[MEAM (force field)] B2 FeCo (space group Pm-3m): elastic Debye temperature = 469.5 K
[DFT-PBE] BaSrBi₆ (space group #123): formation energy = -0.53 eV/atom
[DFT-PBE] WMoSTe3 (space group P3m1), As substituting for Te (site 1 of 3), 1 in 12 (remark: doubtful: it includes the strain energy of another functional's geometry): substitution energy = 0.61 eV
[DFT (LDA)] palladium (Pd) (space group #225), (111)-oriented surface, film 13.4 angstroms in thickness: density of states within about 0.2 eV of the Fermi level = 2.207 states/eV per atom
[PBE+D3(BJ)] t-barium tin tetrafluoride, 2D sheet, 1 ML: ionization potential = 5.56 eV
[DFT-PBE] Hf2TiVO8 (space group Pm), neutral O vacancy (site 6 of 8), 24-atom cell: net spin moment of the cell = 2 μB, largest spin moment on one atom = 1.069 μB
[DFT-r2SCAN] Pt₉GaSn₂ (space group #164) (remark: doubtful: it includes the strain energy of another functional's geometry): formation energy = -0.43 eV/atom
[PET-OMat-S (machine-learned potential)] CuNi₃Zn₄ (space group #139): transverse speed of sound in a polycrystal = 2.551 km/s, elastic Debye temperature = 369.5 K
[revPBE+D3(BJ)] InAlN₂ (space group #156), (112̄0)-oriented surface, film 8.3 angstroms in thickness: calculated band gap = 1.01 eV [lab value: Al0.5In0.5N (alloy, wurtzite, P63mc): optical gap 2.56 eV (film, sputtered on sapphire, degenerate n-type 10^20-10^21 cm-3, Burstein-Moss shifted)]
[DFT-r2SCAN] PtPdGeSi (space group #6), neutral Ge vacancy (next to 2 Pd, 4 Pt and 2 Si), 32-atom supercell, referenced to the pure elements (remark: doubtful: it includes the strain energy of another functional's geometry): formation energy = 0.43 eV
[DFT (LDA)] InGa₅As₃Sb₃ (space group #156), Ge incorporated on the Sb sublattice (site 2 of 3), substituted fraction x = 1/9 (remark: doubtful): substitution energy = 0.33 eV
[PET-MAD-S 1.6+D3(BJ) (machine-learned potential)] K₂RbCl₃ (space group #139), (110)-oriented surface, film 12.7 angstroms in thickness: surface energy = 0.21 J/m2